the Mn-Co-Pt compound Mn4Co3Pt in Pmmm, #47 was studied in r2SCAN meta-GGA, where its elastic constant C44 equals 70.0 GPa, its elastic constant C55 equals 125 GPa and its elastic constant C66 equals 125 GPa.
Ti3C2N in Immm, #71 was studied in r2SCAN meta-GGA, where its ε′(633 nm) equals 7.4 and its imaginary relative permittivity (2nk) at 633 nm equals 9.0.